* amorphous SiO2 of low density, reaction Si-O + HF → Si-F + H-O of one molecule with one Si-O bond, at the bond with the lowest transition state found: r2SCAN+rVV10 (remark: barely checked against measurements; the glass is a bond-switching model; probably about 0.2 eV too low, to judge by coupled cluster on molecules; the attacked bond doesn't fully break) ΔE‡ relative to the molecule's lowest minimum beside the bond 0.72 eV
* Si(100)-(2×1), with one H on each dimer atom, etch step (*Si)2SiH2 → the surface without it + SiH2(g) (SiH2 leaving; once the site has reacted with 1 H2), 1.18 nm² cell: HSE06-D3(BJ)//r2SCAN+rVV10 (remark: r2SCAN+rVV10 missed its lab check on barriers; no saddle was found) activation barrier 4.98 eV